Simulation summary

compound; symmetry; method; remark; absolute value of the spin polarization at E_F [%]; energy of the lowest non-ferromagnetic order relative to the ferromagnetic state [meV per magnetic atom]
CrCu4Se5; R-3m, no. 166; r2SCAN+rVV10; the magnetic order is undecided; 12; 1
lacunar spinel V4GaS8; F-43m, no. 216; r²SCAN; -; 100; 13
Cu2AgPO4; P1, no. 1; r2SCAN+rVV10; the magnetic order is undecided; 2; -9.1
Pt2CrTiO6; P-1; r2SCAN+U; -; 5; -47